{"formula": "amorphous InGaZnO4 of low density (5.24 g/cm³)", "case": "Ga atom (bonded to 4 O; 3.78 Å from the defect) at interstitial H (charge -1; as H on metal; nearest metals In at 1.9 Å, In at 2.1 Å, Ga at 3.1 Å, Zn at 3.3 Å and Zn at 3.5 Å)", "xc": "HSE06 on r2SCAN geometries", "remark": "such values missed their lab check; a learned potential made the glass; usually not the lowest form at this charge", "⁷¹Ga C_Q [MHz]": -14.7}
{"formula": "O-vacancy defect in a-In-Ga-Zn-O of metal composition In:Ga:Zn = 4:1:1 (atomic)", "case": "structure 3, 174 atoms per cell", "xc": "HSE06 (relaxed in HSE06) + transition-state theory with r2SCAN prefactors", "remark": "a learned potential made the glass; not checked against measurements", "log10 diffusion coefficient (cm²/s) of the defect with charge +2 at T = 100 °C": -16.1, "log10 diffusion coefficient (cm²/s) of the defect with charge +2 at T = 200 °C": -13.1, "log10 diffusion coefficient (cm²/s) of the defect with charge +2 at T = 300 °C": -11.3, "log10 diffusion coefficient (cm²/s) of the defect with charge +2 at T = 400 °C": -9.9}
{"formula": "β-Si₃N₄", "case": "complex of interstitial hydrogen and a silicon-on-nitrogen antisite, charge -1, spin 1/2, on the N site with 3 Si at a mean 1.74 Å, about C1 symmetry, nucleus: Si with 3 N at 1.77 to 1.78 Å and 1 Si at 2.22 Å, 2.22 Å from the atom with the most spin", "xc": "r2SCAN on HSE06 geometries", "remark": "this charge is never the stable one; the isotropic part lacks core polarization", "isotropic hyperfine interaction with the ²⁹Si nucleus [MHz]": -388, "²⁹Si dipolar hyperfine coupling T (A∥ = a_iso + 2T) [MHz]": -20.1}
{"formula": "the gas-phase ion-pair formation e⁻ + GeCl(NMe2)2 → GeCl(NMe2)⁺ + NMe2⁻ + e⁻", "xc": "ωB97M-V//ωB97X-D3(BJ)", "remark": "not checked against measurements", "minimum energy thermochemically required for the reaction at 0 K [eV]": 8.72}
{"formula": "gaseous HfF4(NHMe2)", "case": "name: (dimethylamine)tetrafluorohafnium", "xc": "ωB97M-V//ωB97X-D3(BJ)", "remark": "the ion is at best metastable", "proportion of Hf 5d character in the extra electron's orbital in the optimised anion structure [%]": 37, "proportion of Hf 6s character in the extra electron's orbital in the optimised anion structure [%]": 29, "proportion of F 2p character in the extra electron's orbital in the optimised anion structure [%]": 4, "proportion of the additional electron's orbital in the relaxed negative ion not described by the free atoms' occupied shells [%]": 23, "RMS radius of the excess-electron orbital in the relaxed anion [Å]": 2.4}
{"formula": "2×1-reconstructed (100) face of silicon with one hydrogen atom chemisorbed on every dimer atom", "case": "band of the antisymmetric C-H stretch of CH2 bonded to two C (mixed with the antisymmetric C-H stretch of CH2 bonded to C and Si; one mode per cell) at the reacting site after the step Si-H* + Si(nPr)(OMe)3 → Si-Si(nPr)(OMe)2* + MeOH, slab model with a cell area of 1.2 nm²", "xc": "PBEsol", "remark": "the product may have lower forms", "mean bond length ⟨r⟩ of the stretching bonds [Å]": 1.107}
{"formula": "amorphous HfO₂ with 6.7 OH per 100 Å² of surface", "case": "HfI4 adsorbed on a full inhibitor layer of butanethiol (bound by BuSH + OH* → C4H9S* + H2O; 3.3 per nm²), less one molecule per cell,, supercell area 1.19 nm², p_gas = 10 Pa", "xc": "transition-state theory on rev-vdW-DF2//r2SCAN+rVV10", "remark": "not checked against measurements; one patch of a glass that a learned potential made; with estimated vibrations", "log10(equilibrium coverage) of the molecularly adsorbed species at 250 °C, as a fraction of sites and with reactions neglected": -2.1}
{"formula": "Si0.5Ge0.5(100)-(2×1), with one H on each dimer atom", "case": "etch step (*Ge)(*GeH)(*Si)Si(OH) + H2O(g) → (*Ge)(*GeH)Si(OH)2 + *SiH (H2O breaking the Si-Si back bond), at the Si that starts bonded to O at 1.66, Si at 2.36, Ge at 2.40 and Ge at 2.47 Å, whose 2.36 Å bond breaks, 1.22 nm² cell", "xc": "HSE06-D3(BJ)//r2SCAN+rVV10 with a ωB97M-V cluster correction", "remark": "not checked against measurements; one random arrangement of the alloy", "pre-reaction adsorption energy (negative = favorable) [eV]": -0.47, "energy change on forming the product from the separated reactants [eV]": -0.54}
{"formula": "coherently strained Al₀.₂₅Ga₀.₇₅N on GaN(0001)", "case": "Ga atom (bonded to 3 N at 1.96 to 2.00 Å; 1.9 Å from the defect's centre; 1.6 Å into the GaN from the interface at the N face (000-1) of GaN) at an N vacancy (charge 0; spin moment 1 μB; 0.9 Å into the GaN from the interface at the N face (000-1) of GaN) in a stack", "xc": "PBEsol ΔSCF on HSE06 geometries", "remark": "atoms' shifts narrowly missed their lab check; one small model of the interface; the alloy is an ordered stand-in", "initial-state term of the Ga 2p XPS chemical shift, measured from the mean peak position within the GaN layer of the defect-free model [eV]": 0.32, "screening part of ΔBE(Ga 2p) vs. avg. BE inside defect-free GaN [eV]": -0.58}
{"formula": "Mo(HN(CH3)2)(N(CH3)2)3N adsorbed on Mo/N-terminated β-Mo2N(001)", "xc": "rev-vdW-DF2", "remark": "this method missed its lab check; some starts fell apart, so it may be short-lived", "formation energy ΔEf with respect to solid molybdenum and gaseous CH₄, NH₃ and H₂ [eV]": 4.52}
{"formula": "thermal ALD of Rh on Rh(111) from [RhCl(CO)2]2, then O2, then NH3", "case": "doses: 10 Pa for 2 s then 100 Pa for 10 s then 100 Pa for 10 s, with 5 s purges", "xc": "a mean-field microkinetic model on r2SCAN+rVV10//rev-vdW-DF2 (worse than guessing on published processes)", "remark": "this model missed its lab check; depends on steps whose barriers are unknown; the model has no sink for the precursor's carbon, so any that stays limits growth; the slab's lower magnetic state isn't used; unlimited, CVD-like growth from an endless supply of gas", "net Rh atom uptake per ALD cycle at 400 °C [atoms/nm²]": 23}
{"formula": "Ga-As scission by HOAc (aqueous, GaAs modeled as the cluster Ga(OH)₂(H₂O)-AsH₂)", "case": "extra explicit waters: 3, etchant: 1 M, path: new group binds to the metal first", "xc": "ωB97M-V/C-PCM//B3LYP-D4", "remark": "this method missed its lab check; a lower path may exist; the metal has fewer neighbors than in many solids, so may react far more easily than its film; the metal may hold too few waters; ωB97M-V's barriers on metals are below measured ones", "Δ‡G at 25 °C (greatest increase from the reactants or any preceding local minimum) [kJ mol⁻¹]": 118.3, "log10 of the reaction rate per bond in 1/s from the Eyring equation at 25 °C with 1 M etchant": -7.9}
{"formula": "gas-phase dissociation ZrCl2(OiPr) → ZrCl2 + OiPr", "xc": "ωB97M-V//ωB97X-D3(BJ)", "remark": "not checked against measurements", "bond dissociation energy (BDE) at 0 K [eV]": 5.34}
{"formula": "hydroxylated (0001) surface of α-Al₂O₃ with a bridging OH density of 15.3 nm⁻²", "case": "surface Al atom (bonded to 5 O; 1.4 Å below the adsorbate-free surface's top heavy atom) beside the adsorbed product of the step O-H* + MoCl5 → O-MoCl4* + HCl, adsorbate coverage of 0.73 per nm²", "xc": "r2SCAN ΔSCF on r2SCAN+rVV10 geometries", "remark": "its lab check passed, but had no case like this; its calibration, in a metal, may not carry over; the product may have lower forms", "EB(Al 2p3/2) (adsorbate-free surface E_vac = 0, calibrated to one experimental line) [eV]": 77.86}
{"formula": "first transition state in the aqueous cleavage of the Si-N bond of Si(OH)3-NH2 (a cluster model of silicon nitride) by water (helped by acetic acid)", "case": "3 further explicit waters, etchant at 1 mol/L, associative path; at this point: Si-O forms and H transfer", "xc": "ωB97M-V/SMD//B3LYP-D4", "bond order (Wiberg) of the Si–N linkage to the departing fragment": 0.49, "intrinsic atomic orbital partial charge on the central silicon atom [e]": 1.88, "leaving N atom charge (IAO) [e]": -0.77, "Wiberg index of the developing Si···O bond": 0.20}
{"formula": "Σ35 (513)[11-2] symmetric tilt grain boundary in bcc W", "xc": "r2SCAN", "r_max of interstitial sites (site centre to nearest nucleus) [Å]": 2.24}